NH2NH on the (321) surface of molybdenum precovered with 6.3 bromine atoms per nm², cell cross-section 1.11 nm^2 by RPBE//rev-vdW-DF2 (remark: the same calculation in rev-vdW-DF2 missed its lab check on clean surfaces) => formation energy relative to NH3(g) and H2(g) 1.31 eV, E_ads − E_ads(clean surface), positive if weaker 0.78 eV
Cu(P(CH3)3) adsorbed on Al/Cu-terminated θ-CuAl2(101) by r²SCAN+rVV10//rev-vdW-DF2 (remark: the same calculation in rev-vdW-DF2 missed its lab check) => ΔE_form (ref. Cu(s), CH4(g), PH3(g), H2(g)) -0.26 eV